## AlB2P2As (I-4m2, #119)
DFT-PBEsol results
bulk modulus: 124 GPa

## CdScCsBr6 (P312, #149)
DFT-PBEsol results
bulk modulus: 14 GPa

## Al2GaSb3 (C222, #21)
DFT-PBEsol results
bulk modulus: 53 GPa

## Au3Sc2Y (P4/mmm, #123)
DFT-PBEsol results
bulk modulus: 109 GPa